When MoLi2O3S (space group Pmn21, #31) is calculated with r2SCAN, the high-frequency dielectric constant ε∞ is 3.34.
We ran r2SCAN on CaSnO3 (space group Pnma) and found that its high-frequency dielectric constant ε∞ is 3.94, its lowest zone-centre optical mode frequency is 103 cm-1, its top of the phonon spectrum at Γ with the LO–TO correction applied is 726 cm-1 and its mean wavenumber of the polar vibrational modes is 186 cm-1.
When WNbNa2O5N (space group Pc, #7) is calculated with r2SCAN, the high-frequency dielectric constant ε∞ is 5.54.
When Sr3O(O2)2 (space group I4/mmm) is calculated with r2SCAN, the high-frequency dielectric constant ε∞ is 3.28, the lowest zone-centre optical mode frequency is -93 cm-1 and the top of the phonon spectrum at Γ with the LO–TO correction applied is 959 cm-1.
When TaOCl2 (space group C2/m, #12) is calculated with r2SCAN, the high-frequency dielectric constant ε∞ is 4.74.
When orthorhombic carnegieite AlNaSiO4 is calculated with r2SCAN, the high-frequency dielectric constant ε∞ is 2.33.
We ran r2SCAN on PbBrCl3 (space group P21/c, #14) and found that its high-frequency dielectric constant ε∞ is 4.51.
We ran r2SCAN on AlScO3 (space group P63/mmc, #194) and found that its high-frequency dielectric constant ε∞ is 3.76, its lowest zone-centre optical mode frequency is 138 cm-1 and its top of the phonon spectrum at Γ with the LO–TO correction applied is 810 cm-1.
We ran r2SCAN on zircon-type CrCaO4 and found that its high-frequency dielectric constant ε∞ is 3.41, its frequency of the lowest-lying optical mode is 59 cm-1, its top of the phonon spectrum at Γ with the LO–TO correction applied is 1025 cm-1 and its Reststrahlen band width (Re ε < 0) within 770–1250 cm⁻¹ is 64 cm-1.
When Li3H2F (space group Cmc21, #36) is calculated with r2SCAN, the high-frequency dielectric constant ε∞ is 2.56, the lowest zone-centre optical mode frequency is 125 cm-1, the top of the phonon spectrum at Γ with the LO–TO correction applied is 1193 cm-1 and the mean wavenumber of the polar vibrational modes is 471 cm-1.
We ran r2SCAN on TaScSr2O6 (space group C2/m, #12) and found that its high-frequency dielectric constant ε∞ is 4.29, its lowest zone-centre optical mode frequency is 64 cm-1, its top of the phonon spectrum at Γ with the LO–TO correction applied is 838 cm-1 and its mean wavenumber of the polar vibrational modes is 164 cm-1.
We ran r2SCAN on WSc2O6 (space group Pnma, #62) and found that its high-frequency dielectric constant ε∞ is 4.92, its lowest zone-centre optical mode frequency is 85 cm-1, its top of the phonon spectrum at Γ with the LO–TO correction applied is 863 cm-1 and its mean wavenumber of the polar vibrational modes is 266 cm-1.
We ran r2SCAN on TlC2N3 (space group Cmcm) and found that its high-frequency dielectric constant ε∞ is 3.90.
We ran r2SCAN on ZrNaCsO3 (space group I4mm, #107) and found that its high-frequency dielectric constant ε∞ is 3.51, its lowest zone-centre optical mode frequency is 91 cm-1, its top of the phonon spectrum at Γ with the LO–TO correction applied is 763 cm-1, its mean wavenumber of the polar vibrational modes is 189 cm-1 and its ionic dielectric constant ε_ion is 8.3.
When NaKB2O4 (space group C2, #5) is calculated with HSE06, the high-frequency dielectric constant ε∞ is 2.25, the lowest zone-centre optical mode frequency is 16 cm-1 and the top of the phonon spectrum at Γ with the LO–TO correction applied is 1580 cm-1.
We ran r2SCAN on RbZr2F9 (space group Pnma) and found that its high-frequency dielectric constant ε∞ is 2.72, its lowest zone-centre optical mode frequency is 78 cm-1, its top of the phonon spectrum at Γ with the LO–TO correction applied is 569 cm-1, its frequency of the softest polar mode is 89 cm-1 and its zero-frequency birefringence is 0.78.
We ran r2SCAN on Ti3Sr2Ba2GeO12 (space group R-3m, #166) and found that its high-frequency dielectric constant ε∞ is 5.37, its lowest zone-centre optical mode frequency is 35 cm-1, its top of the phonon spectrum at Γ with the LO–TO correction applied is 784 cm-1 and its mean wavenumber of the polar vibrational modes is 39 cm-1.
We ran r2SCAN on PdNa2Te2 (space group Cmc21, #36) and found that its high-frequency dielectric constant ε∞ is 9.00, its lowest zone-centre optical mode frequency is 18 cm-1 and its top of the phonon spectrum at Γ with the LO–TO correction applied is 203 cm-1.
We ran r2SCAN on Al2NaKTe4 (space group I-4, #82) and found that its high-frequency dielectric constant ε∞ is 5.35.
When LaBiNb2O8 (space group C2) is calculated with PBEsol, the high-frequency dielectric constant ε∞ is 5.89, the lowest zone-centre optical mode frequency is 83 cm-1, the top of the phonon spectrum at Γ with the LO–TO correction applied is 783 cm-1 and the mean wavenumber of the polar vibrational modes is 121 cm-1.
We ran r2SCAN on tetragonal Na3PS4 (space group P-421c) and found that its high-frequency dielectric constant ε∞ is 3.94.
When CoAgRaF6 (space group F-43m, #216) is calculated with r²SCAN+U, the high-frequency dielectric constant ε∞ is 2.72, the lowest zone-centre optical mode frequency is -46 cm-1 and the top of the phonon spectrum at Γ with the LO–TO correction applied is 618 cm-1.
When Sc3ErO6 (space group I212121, #24) is calculated with r2SCAN, the high-frequency dielectric constant ε∞ is 4.13, the lowest zone-centre optical mode frequency is 106 cm-1, the top of the phonon spectrum at Γ with the LO–TO correction applied is 698 cm-1 and the mean wavenumber of the polar vibrational modes is 327 cm-1.
When NaInGe2O6 (space group C2/c) is calculated with r2SCAN, the high-frequency dielectric constant ε∞ is 3.27, the frequency of the lowest-lying optical mode is 84 cm-1, the top of the phonon spectrum at Γ with the LO–TO correction applied is 917 cm-1 and the Pekar factor 1/ε∞ − 1/ε_0 is 0.187.